Simulation summary

Task: estimate the r2SCAN+rVV10 result for Mn₂SCl₂ (C2/m).
Answer: largest spin moment on one atom 4.463 μB

Q: What does HSEsol give for La₂CoCuO₆ (R3̄)?
A: The largest spin moment on one atom is 1.000 μB.

Task: estimate the HSE06 hybrid DFT result for neutral V_Cr (site 2 of 2) in Cr₂Ti₂NbN₅ (I4mm) (50-atom supercell) (remark: not the ground state).
Answer: largest spin moment on one atom 2.593 μB

Q: What does PBEsol+SOC give for Sr₂CuSi₂O₇ (P4̄2₁m)?
A: The largest spin moment on one atom is 0.621 μB and the largest orbital moment on one atom, in size is 0.155 μB.